* YBe₂ [Fd3̄m, cubic]: DFT-r2SCAN density 3.89 g/cm³, energy above competing phases 220 meV/atom, cohesive energy 3.83 eV/atom, states at Fermi level 0.35 per eV per atom
* Cu6AlSn [Pmm2]: DFT-r2SCAN density 8.38 g/cm³, energy above competing phases 35 meV/atom, cohesive energy 3.85 eV/atom, states at Fermi level 0.29 per eV per atom
* ordered WSe₁.₅S₀.₅ [P6̄m2, hexagonal]: optB86b-vdW density 8.84 g/cm³, energy above competing phases 10 meV/atom
* delta-potassium hexafluoroaluminate: DFT-r2SCAN density 2.75 g/cm³, energy above competing phases 18 meV/atom, cohesive energy 4.56 eV/atom
* HfAg [P4/nmm, tetragonal]: DFT-r2SCAN density 12.31 g/cm³, energy above competing phases -31 meV/atom, cohesive energy 4.73 eV/atom, states at Fermi level 0.53 per eV per atom
* Cs2NaSbCl6 double perovskite [Fm-3m]: r²SCAN+rVV10 density 3.40 g/cm³, energy above competing phases -4 meV/atom, cohesive energy 3.20 eV/atom
* CsSbSe₂ [R3̄m, rhombohedral]: DFT-r2SCAN density 5.20 g/cm³, energy above competing phases 88 meV/atom, cohesive energy 2.83 eV/atom [measured: CsSbSe2 (P21/c): density = 4.92 g/cm³ (direct density measurement)]
* Sr₆Si₂NH [I4/m, tetragonal]: DFT-r2SCAN density 3.67 g/cm³, energy above competing phases 14 meV/atom, cohesive energy 3.31 eV/atom
* KI₂O₅F [Cm, monoclinic]: r²SCAN+rVV10 density 3.92 g/cm³, energy above competing phases 60 meV/atom, cohesive energy 2.99 eV/atom
* CsPd2Br9 [P-6m2], no spin: r²SCAN+rVV10 density 3.85 g/cm³, cohesive energy 2.42 eV/atom
* Sc₄Zr₄Pt₇Cu [P4/mmm, tetragonal], spin-unpolarized: DFT-r2SCAN density 11.37 g/cm³, cohesive energy 6.19 eV/atom, states at Fermi level 0.905 per eV per atom
* LaNi₂Pt₃ [P6/mmm, hexagonal]: DFT-r2SCAN density 13.84 g/cm³, energy above competing phases -15 meV/atom, cohesive energy 5.76 eV/atom, states at Fermi level 0.76 per eV per atom
* RbCuSe [Cmcm, orthorhombic]: r²SCAN+rVV10 density 4.28 g/cm³, energy above competing phases 51 meV/atom, cohesive energy 3.30 eV/atom
* Cs₂CeBr₆ [Fm3̄m, cubic]: r²SCAN+rVV10 density 4.43 g/cm³, energy above competing phases -59 meV/atom, cohesive energy 3.64 eV/atom
* high-temperature barium metasilicate: DFT-r2SCAN density 4.41 g/cm³, energy above competing phases 15 meV/atom, cohesive energy 6.27 eV/atom [measured: density = 4.4 g/cm³]
* CsLaS2 [R-3m]: DFT-r2SCAN density 4.24 g/cm³, energy above competing phases -143 meV/atom, cohesive energy 4.81 eV/atom